Simulation summary

We ran RPBE at r2SCAN's lattice on S on the N site in wurtzite gallium nitride (space group P63mc, No. 186) (q = +1, C3v) and found that its average S–Ga bond length over 4 bonds to the defect S is 2.251 angstrom.